DFT results

r2SCAN run on Ba1 Si1 Zn1 (space group P63/mmc), (10-11) slab, terminated by a half-occupied layer of Ba, with Zn beneath finished: γ_surf = 0.76 J/m2
r2SCAN run on Fe2 Pd7 (space group Fmmm), neutral Pd vacancy defect, Wyckoff 4a, (x, y, z) = (0, 0, 0), Pd-rich chemical potentials finished: defect formation enthalpy ΔHf = 1.19 eV
r2SCAN run on Mg0.754Zn0.246O (space group Fm-3m), randomly substituted solid solution finished: mean separation between nearest-neighbor magnesium and oxygen atoms = 2.10 Å, mean separation between nearest-neighbor zinc and oxygen atoms = 2.13 Å
r2SCAN on a learned potential's paths run on A15 Mo3Al (space group Pm-3n), Mo diffusing interstitially, path: the easiest finished: diffusion energy barrier = 0.51 eV